{"formula": "iron dibromide", "case": "two-dimensional structure", "xc": "r2SCAN meta-GGA", "work function [eV]": 5.28}
{"formula": "SbI2", "case": "sheet", "xc": "DFT (PBEsol)", "work function [eV]": 4.61}